## MgO2Zn (Pmc21), neutral O vacancy (V(O)) (site 1 of 2), 32-site supercell, all Δμ = 0 relative to the elemental phases
SevenNet-0 (machine-learned potential) results
energy of formation: 5.46 eV

## InGa2AlAs4 (Pm), neutral As vacancy (next to 2 Al, 1 Ga and 1 In), 32-atom cell, from the pure elements
DFT (PBEsol) results
energy of formation: 2.75 eV

## B4Mn2Mo (Immm), neutral B-on-Mn antisite defect (B(Mn)), 35-site supercell, all Δμ = 0 relative to the elemental phases
r²SCAN+rVV10 results
remark: doubtful: it includes the strain energy of another functional's geometry
energy of formation: 3.61 eV

## Mo2SSe2Te (P-6m2), neutral Mo vacancy (V(Mo)) (next to 3 Se and 3 Te), 36-site supercell, all Δμ = 0 relative to the elemental phases
r²SCAN+rVV10 results
energy of formation: 4.13 eV

## Fe4HfMg (F-43m), neutral Fe-on-Hf antisite defect (Fe(Hf)), 24-site supercell, all Δμ = 0 relative to the elemental phases
DFT (r2SCAN) results
remark: doubtful
energy of formation: 1.46 eV

## La2MoO6 (P21/c), neutral Mo vacancy (V(Mo)), 36-site supercell, all Δμ = 0 relative to the elemental phases
hybrid DFT (HSE06) results
energy of formation: 14.92 eV

## Ge3Ta4V (C2/c), neutral Ge-on-Ta antisite defect (Ge(Ta)), 32-site supercell, all Δμ = 0 relative to the elemental phases
DFT (r2SCAN) results
energy of formation: 2.10 eV

## Sr2OPo (P4/nmm), neutral Sr vacancy (10-fold site), 32-atom cell, from the pure elements
DFT (PBEsol) results
energy of formation: 5.42 eV

## K2Te2Zn (C2/c), neutral K vacancy (V(K)), 30-site supercell, all Δμ = 0 relative to the elemental phases
r²SCAN+D4+SOC results
remark: doubtful: it includes the strain energy of another functional's geometry
energy of formation: 3.04 eV

## CuPt2 (P-1), neutral Pt vacancy (V(Pt)) (site 2 of 4), supercell of 36 atoms, under platinum-rich conditions
DFT (PBEsol) results
energy of formation: 1.46 eV

## CdMg2O4Zn (Cm), neutral H interstitial (H(i)), 32-site supercell, all Δμ = 0 relative to the elemental phases
SevenNet-l3i5 (machine-learned potential) results
energy of formation: 0.53 eV

## Al3N2P (Cm), neutral Al vacancy (site 2 of 6), 36-atom cell, from the pure elements
DFT (LDA) results
remark: doubtful: it includes the strain energy of another functional's geometry
energy of formation: 4.45 eV